gaseous GeEt2⁺, doublet, cation of: diethylgermanium / ωB97X-D3(BJ) / net Hirshfeld charge on the Ge atom 0.68 e / charge per ethyl group (Hirshfeld) 0.16 e / Hirshfeld Nα − Nβ for the Ge atom 0.67 / Hirshfeld spin population on each ethyl ligand 0.17
gaseous GeF3I⁺, doublet, cation of: trifluoroiodogermane / ωB97X-D3(BJ) / net Hirshfeld charge on the Ge atom 0.76 e / Hirshfeld charge on each F atom -0.14 e / net Hirshfeld charge on the I atom 0.67 e / Hirshfeld Nα − Nβ for the Ge atom 0.02 / Hirshfeld ρs per F atom 0.00 / Hirshfeld Nα − Nβ for the I atom 0.97
gaseous GeF3(OH)⁻, doublet, anion of: trifluoro(hydroxy)germane / ωB97X-D3(BJ) / net Hirshfeld charge on the Ge atom 0.31 e / lowest Hirshfeld partial charge on any F atom -0.37 e / most positive fluorine Hirshfeld atomic charge -0.32 e / Hirshfeld charge on the OH ligand -0.27 e / Hirshfeld Nα − Nβ for the Ge atom 0.63 / minimum Hirshfeld spin population on any F atom 0.04
gaseous GeCl(NMe2), name: chloro(dimethylamido)germanium / ωB97X-D3(BJ) / net Hirshfeld charge on the Ge atom 0.30 e / net Hirshfeld charge on the Cl atom -0.22 e / partial charge of the N(CH₃)₂ ligand by Hirshfeld partitioning -0.08 e
gaseous Ge(hmds)⁻, triplet, anion of: (bis(trimethylsilyl)amido)germanium / ωB97X-D3(BJ) / net Hirshfeld charge on the Ge atom -0.36 e / Hirshfeld charge on the bis(trimethylsilyl)amido ligand -0.64 e / Hirshfeld Nα − Nβ for the Ge atom 1.61 / Hirshfeld spin population on the bis(trimethylsilyl)amido ligand 0.39
gaseous GeMe(OMe)2⁺, singlet, cation of: dimethoxo(methyl)germanium / ωB97X-D3(BJ) / net Hirshfeld charge on the Ge atom 0.81 e / Hirshfeld (stockholder) charge of the coordinated methyl group 0.17 e / lowest Hirshfeld group charge among the methoxy ligands 0.01 e / highest net Hirshfeld charge of any OCH3 ligand 0.02 e
gaseous GeMe3(SiMe3)⁺, doublet, cation of: trimethyl(trimethylsilyl)germane / ωB97X-D3(BJ) / net Hirshfeld charge on the Ge atom 0.45 e / charge per CH3 ligand (Hirshfeld) 0.02 e / Hirshfeld charge on the trimethylsilyl ligand 0.49 e / Hirshfeld Nα − Nβ for the Ge atom 0.34 / Hirshfeld spin population ρ_spin of each coordinated methyl group 0.06 / Hirshfeld spin population on the trimethylsilyl ligand 0.49
gaseous GeMe2I, name: iododimethylgermanium / ωB97X-D3(BJ) / net Hirshfeld charge on the Ge atom 0.28 e / charge per CH3 ligand (Hirshfeld) -0.06 e / net Hirshfeld charge on the I atom -0.14 e / Hirshfeld Nα − Nβ for the Ge atom 0.66 / Hirshfeld spin population ρ_spin of each coordinated methyl group 0.1 / Hirshfeld Nα − Nβ for the I atom 0.13
gaseous GeH2(OMe2), name: (dimethyl ether)dihydridogermanium / ωB97X-D3(BJ) / net Hirshfeld charge on the Ge atom 0.03 e / charge from Hirshfeld population analysis on each terminal H bound to the central Ge -0.12 e / Hirshfeld charge on the dimethyl ether ligand 0.21 e
gaseous GeBrI⁻, doublet, anion of: bromoiodogermylene / ωB97X-D3(BJ) / net Hirshfeld charge on the Ge atom -0.21 e / net Hirshfeld charge on the Br atom -0.39 e / net Hirshfeld charge on the I atom -0.40 e / Hirshfeld Nα − Nβ for the Ge atom 0.84 / Hirshfeld Nα − Nβ for the Br atom 0.08 / Hirshfeld Nα − Nβ for the I atom 0.09
gaseous Ge(allyl)Me3⁺, doublet, cation of: (allyl)trimethylgermane / ωB97X-D3(BJ) / net Hirshfeld charge on the Ge atom 0.50 e / total Hirshfeld charge of the allyl fragment 0.46 e / charge per CH3 ligand (Hirshfeld) 0.01 e / Hirshfeld Nα − Nβ for the Ge atom 0.11 / Hirshfeld spin population on the allyl ligand 0.83 / Hirshfeld spin population ρ_spin of each coordinated methyl group 0.01
gaseous Ge(NMe2)3⁺, singlet, cation of: tris(dimethylamido)germanium / ωB97X-D3(BJ) / net Hirshfeld charge on the Ge atom 0.67 e / Hirshfeld group charge per coordinated dimethylamide 0.11 e
gaseous GeF2I2⁺, doublet, cation of: difluorodiiodogermane / ωB97X-D3(BJ) / net Hirshfeld charge on the Ge atom 0.58 e / Hirshfeld charge on each F atom -0.15 e / Hirshfeld charge on each I atom 0.36 e / Hirshfeld Nα − Nβ for the Ge atom 0.01 / Hirshfeld ρs per F atom 0.00 / Hirshfeld ρs per I atom 0.50
gaseous GeH(NH2), name: amidohydridogermanium / ωB97X-D3(BJ) / net Hirshfeld charge on the Ge atom 0.20 e / Hirshfeld charge q of the H atom bonded only to the central Ge -0.11 e / Hirshfeld charge of the amido ligand -0.08 e
gaseous GeCl⁺, singlet, cation of: chlorogermylidyne radical / ωB97X-D3(BJ) / net Hirshfeld charge on the Ge atom 0.91 e / net Hirshfeld charge on the Cl atom 0.09 e
gaseous GeMe(SiH3), name: methyl(silyl)germanium / ωB97X-D3(BJ) / net Hirshfeld charge on the Ge atom 0.19 e / Hirshfeld (stockholder) charge of the coordinated methyl group -0.10 e / Hirshfeld partial charge on the silyl ligand -0.08 e
gaseous GeCl2(NMe2)⁻, singlet, anion of: dichloro(dimethylamido)germanium / ωB97X-D3(BJ) / net Hirshfeld charge on the Ge atom 0.09 e / lowest Hirshfeld partial charge on any Cl atom -0.39 e / most positive chlorine Hirshfeld atomic charge -0.34 e / partial charge of the N(CH₃)₂ ligand by Hirshfeld partitioning -0.36 e
gaseous Ge(NHMe)(NEtMe), name: (ethylmethylamido)(methylamido)germanium / ωB97X-D3(BJ) / net Hirshfeld charge on the Ge atom 0.23 e / Hirshfeld charge on the methylamido ligand -0.12 e / net Hirshfeld charge on the ethylmethylamide ligand -0.11 e
gaseous GeCl4⁺, doublet, cation of: germanium tetrachloride / ωB97X-D3(BJ) / net Hirshfeld charge on the Ge atom 0.52 e / lowest Hirshfeld partial charge on any Cl atom 0.05 e / most positive chlorine Hirshfeld atomic charge 0.19 e / Hirshfeld Nα − Nβ for the Ge atom 0.01 / minimum Hirshfeld spin population on any Cl atom 0.00 / maximum Hirshfeld spin population on a single Cl atom 0.50
gaseous GeCl2Br2⁻, doublet, anion of: dibromodichlorogermane / ωB97X-D3(BJ) / net Hirshfeld charge on the Ge atom 0.21 e / Hirshfeld charge on each Cl atom -0.26 e / Hirshfeld charge on each Br atom -0.34 e / Hirshfeld Nα − Nβ for the Ge atom 0.34 / Hirshfeld ρs per Cl atom 0.07 / Hirshfeld ρs per Br atom 0.27
gaseous GeH3(NiPr2), name: (diisopropylamino)germane / ωB97X-D3(BJ) / net Hirshfeld charge on the Ge atom 0.32 e / minimum Hirshfeld atomic charge among terminal H atoms on the central Ge -0.08 e / max. Hirshfeld charge per terminal H on central Ge -0.06 e / Hirshfeld charge on the diisopropylamido ligand -0.10 e
gaseous GeH2(NH2)2⁺, doublet, cation of: diaminogermane / ωB97X-D3(BJ) / net Hirshfeld charge on the Ge atom 0.58 e / charge from Hirshfeld population analysis on each terminal H bound to the central Ge 0.01 e / partial charge carried by each NH₂ moiety in the Hirshfeld scheme 0.20 e / Hirshfeld Nα − Nβ for the Ge atom 0.01 / Hirshfeld spin density on each terminal H of the central Ge atom 0 / ρ_spin(Hirshfeld) per NH₂ ligand 0.50
gaseous GeF(NH2)⁻, doublet, anion of: amidofluorogermanium / ωB97X-D3(BJ) / net Hirshfeld charge on the Ge atom -0.28 e / net Hirshfeld charge on the F atom -0.40 e / Hirshfeld charge of the amido ligand -0.32 e / Hirshfeld Nα − Nβ for the Ge atom 0.88 / Hirshfeld Nα − Nβ for the F atom 0.05 / amido ligand spin population (Hirshfeld) 0.07
gaseous GeF2I2, name: difluorodiiodogermane / ωB97X-D3(BJ) / net Hirshfeld charge on the Ge atom 0.45 e / Hirshfeld charge on each F atom -0.22 e / Hirshfeld charge on each I atom 0.00 e